Q: What does hybrid DFT (HSE06) give for the thallium tin magnesium telluride Tl$_{2}$SnMg$_{2}$Te$_{4}$ [No. 12]?
A: The formation energy is -0.61 eV per atom.

Q: What does OFR2 give for Sr$_{2}$PtAl$_{2}$Ga intermetallic [No. 187]?
A: The formation energy is -0.62 eV per atom.

Q: What does DFT-PBEsol give for the strontium lanthanum iron oxide Sr$_{2}$LaFeO$_{6}$ [No. 225] (remark: not the ground state)?
A: The formation energy is -2.43 eV per atom.

Q: What does DFT (LDA) give for purple plague (AuAl2) [Fm-3m]?
A: The formation energy is -0.50 eV per atom.
When it is measured, the formation enthalpy is -30.2 kcal/mol (298 K).

Task: estimate the PET-OMat-S (machine-learned potential) result for the cobalt zinc gallium silicide Co$_{6}$ZnGaSi$_{4}$ [No. 191].
Answer: formation energy -0.38 eV per atom

Q: What does PET-OMat-S+D3(BJ) (machine-learned potential) give for the magnesium mercury zinc telluride Mg$_{3}$HgZn$_{2}$Te$_{6}$ [No. 156]?
A: The formation energy is -0.53 eV per atom.

Task: estimate the MS2 result for SnSiO$_{4}$ [No. 17] (remark: doubtful: it includes the strain energy of another functional's geometry).
Answer: formation energy -1.99 eV per atom

Task: estimate the RPA@r2SCAN result for Zr2Mo3Al [R-3m].
Answer: formation energy -0.22 eV per atom

Task: estimate the rVV10 result for MgPb$_{4}$Te$_{2}$S$_{2}$Se [No. 12] (remark: doubtful: it includes the strain energy of another functional's geometry).
Answer: formation energy -0.62 eV per atom

Q: What does DFT-PBEsol give for the indium lead iodide In$_{2}$PbI$_{4}$ [No. 12]?
A: The formation energy is -0.64 eV per atom.

Task: estimate the DFT-PBEsol result for magnesium aluminium oxide spinel.
Answer: formation energy -3.04 eV per atom
Experimentally, MgAl2O4 (Fd-3m) has a formation enthalpy of -2299.1 kJ/mol (298.15 K, oxide melt solution calorimetry).

Task: estimate the PET-OMat-S (machine-learned potential) result for Cu$_{3}$Ni intermetallic [No. 194].
Answer: formation energy 0.02 eV per atom

Task: estimate the DFT (r2SCAN) result for Ca$_{2}$Cu$_{4}$Te$_{3}$Se [No. 8].
Answer: formation energy -0.78 eV per atom

Q: What does DFT-PBEsol give for BaCF [C2/m]?
A: The formation energy is -1.89 eV per atom.

Task: estimate the DFT (r2SCAN) result for InCu₂BTe₃Se [P1].
Answer: formation energy -0.15 eV per atom

Task: estimate the vdW-DF-cx result for Y$_{4}$Te$_{3}$SeS$_{3}$ [No. 5].
Answer: formation energy -1.84 eV per atom

Q: What does DFT (LDA) give for cadmium indium telluride (CdIn$_{2}$Te$_{4}$) [No. 87]?
A: The formation energy is -0.24 eV per atom.

Q: What does DFT-PBEsol give for LaCo$_{2}$GeP [No. 107]?
A: The formation energy is -0.86 eV per atom.

Q: What does r2SCAN+D3(BJ)-ATM give for CaB$_{2}$S$_{4}$ [No. 66]?
A: The formation energy is -1.14 eV per atom.

Task: estimate the MACE-MPA-0 (machine-learned potential) result for the lead lanthanum tin oxide PbLa$_{2}$SnO$_{6}$ [No. 146].
Answer: formation energy -2.55 eV per atom

Q: What does r2SCAN+SOC give for Mg$_{3}$Cu$_{2}$Sn intermetallic [No. 123]?
A: The formation energy is -0.06 eV per atom.

Task: estimate the PET-OMAD-S (machine-learned potential) result for the platinum boride Pt$_{3}$B [No. 182].
Answer: formation energy -0.15 eV per atom

Task: estimate the DFT (r2SCAN) result for Ni$_{3}$Au$_{2}$Bi intermetallic [No. 187].
Answer: formation energy 0.13 eV per atom

Task: estimate the DFT (LDA) result for Ag2CuMg [Pmm2].
Answer: formation energy -0.06 eV per atom